Computed values

diamond-cubic Ge
functional: revPBE
shear modulus (isotropic average): 44.4 GPa
isotropic Young's modulus: 105 GPa
isotropic Poisson ratio ν: 0.184
c11: 99.6 GPa
c12: 33.4 GPa
c13: 33.4 GPa
measured: shear modulus 54.6 GPa, Young's modulus 130 GPa, Poisson's ratio 0.27 (diamond, 300 K), C11 128.35 GPa (single crystal, 298 K), C12 48.3 GPa (single crystal, 298 K, adiabatic)